[ωB97X-D3(BJ)] gaseous RhH(C2H4)2(acac)Br, acac: acetylacetonate: total dipole moment = 5.96 D
[r2SCAN-D4//ωB97X-D3(BJ)] protonolysis reaction InCl2F(g) + HCl(g) → InCl3(g) + HF(g): ΔH_rxn at 298 K = -50.1 kJ/mol
[rev-vdW-DF2] Al(CH3CH(CH2)CH3)3 adsorbed on Al-terminated RuAl(100) precovered with 1.9 Me-amd per nm², 1.61 nm² cell, Me-amd: N,N'-dimethylacetamidinate (remark: this method missed its lab check on clean surfaces): adsorption energy ΔE_ads (exothermic negative) = -1.35 eV, shift in adsorption energy vs. the clean surface (positive if weaker) = 0.33 eV
[hybrid DFT (HSE06)] Aurivillius-phase SrBi2Ta2O9 [Cmc21], interstitial Cr (remark: a lower state may be missing; less sure for a partly filled d or f shell; the host's gap is unsure; this method missed its lab check): (4+/5+) defect level above the top of the valence band = 1.36 eV, (4+/5+) defect level below the bottom of the conduction band = 2.40 eV, (3+/4+) defect level above the top of the valence band = 1.88 eV, (3+/4+) defect level below the bottom of the conduction band = 1.88 eV, (2+/3+) defect level above the top of the valence band = 2.61 eV, (2+/3+) defect level below the bottom of the conduction band = 1.14 eV
[ωB97M-V//ωB97X-D3(BJ)] SiHI2 + OH abstraction channel of the gas-phase O + SiH2I2 reaction: ΔH_rxn at 298 K = -63.0 kJ/mol, ΔG_rxn (100 °C, 1 bar) = -74.9 kJ/mol, ΔG_rxn (200 °C, 1 bar) = -78.1 kJ/mol, ΔG_rxn (300 °C, 1 bar) = -81.2 kJ/mol, ΔG_rxn (400 °C, 1 bar) = -84.3 kJ/mol
[hybrid DFT (HSE06)] diamond-cubic germanium [Fd-3m, #227], gallium–gallium defect pair (GaGe–GaGe), net magnetization 1 μB (q = -1), 0 μB (q = -2) (remark: the pair isn't bound at some charges; the carrier changes its orbital on the way; from an extrapolated curve; such barriers missed their lab check, and real ones can be far lower): classical activation energy for electron capture at charge -1, from the CC diagram = 0.19 eV, E_b (Marcus), electron capture, q = -1 = 0.34 eV, hole capture barrier from Marcus theory (initial charge state -2) = 0.01 eV
[rev-vdW-DF2] β-Si3N4(0001) with 6.0 NH2 and 6.0 NH per nm², band of the N-H stretch of hydrogen-bonded NH2 bonded to Hf and Si (the higher in wavenumber of 2 such; one mode per cell) at the reacting site before the step N-H* + N-Hf(NH2)3* → (N)2Hf(NH2)2* + NH3 (earlier: HfCl4 binds at N-H and loses Cl as HCl, then NH3 replaces the grafted group's Cl with NH2, releasing HCl (three times)), 1.5 nm² cell (remark: not checked against measurements): IR intensity per cell with the field normal to the surface = 27 km/mol
[LAK on r2SCAN geometries] rutile GeO2 (P42/mnm) containing 7.5×10²⁰ cm⁻³ substitutional Ta on Ge sites (2.08% site fraction), periodically doped with neutral impurities, r2SCAN cell parameters from before doping, excluding SOC (remark: the same calculation in HSE06 missed its lab check; dopant states pin the Fermi level, so the carrier count is an estimate): theoretical E_g(doped) − E_g(undoped), taken between host-like band edges = 0.098 eV
[LAK on r2SCAN geometries] a-InGaZnO4 (cooling rate 3 K/ps), In atom (neighbours O at 2.05, 2.08, 2.09, 2.26 and 2.45 Å; nearest metal Zn at 2.92 Å; 6.3 Å from the defect) at an O vacancy holding one H (charge 0; as H on metal; the missing O was bonded to 2 In and 1 Ga; nearest metals Ga at 1.7 Å, In at 2.0 Å, In at 2.4 Å, Ga at 3.3 Å and Zn at 3.4 Å) (remark: a learned potential made the glass; it may ionize in a larger cell; this form is never the stable one in HSE06): s-projected atomic spin population (PAW sphere) = 0.008 electrons, p-projected spin density integrated over the atomic PAW sphere = 0.004 electrons, d-orbital spin population in the atom's PAW sphere = 0.001 electrons
[DFT (r2SCAN)] amorphous Ga-Zn mixed oxide with a molar Ga-to-Zn ratio of 2:1, Ga atom (bonded to 4 O; 3.09 Å from the defect) at an O vacancy holding one H (charge -1; as H on metal; the missing O was bonded to 3 Ga; nearest metals Ga at 1.7 Å, Ga at 1.8 Å, Ga at 2.2 Å, Zn at 2.9 Å and Ga at 3.1 Å) (remark: such values missed their lab check; a learned potential made the glass; metals trap two of the electrons): nuclear quadrupole coupling constant C_Q of ⁷¹Ga = -8.4 MHz, EFG tensor asymmetry = 0.17
[hybrid DFT (HSE06)] B-niobium pentoxide, substitutional copper impurity at the niobium site (CuNb) (remark: less sure for a partly filled d or f shell; a charge may not be stable; the host's gap is unsure; this method missed its lab check): (4-/3-) defect level above the top of the valence band = 4.04 eV, (4-/3-) defect level below the bottom of the conduction band = 0.04 eV
[DFT (r2SCAN)] amorphous In-Ga-Zn-O (In:Ga:Zn = 1:1:2), O atom (bonded to 2 Ga and 2 Zn; to 2 Ga and 1 Zn without the defect; 3.34 Å from the defect) at an O vacancy (charge 0; the missing O was bonded to 1 Ga and 2 Zn; nearest metals Zn at 1.6 Å, Ga at 1.6 Å, Zn at 2.1 Å, Zn at 3.3 Å and Ga at 3.3 Å) (remark: such values missed their lab check; a learned potential made the glass; includes a lasting rearrangement of the glass): NQCC C_Q for ¹⁷O = 4.12 MHz, EFG tensor asymmetry = 0.23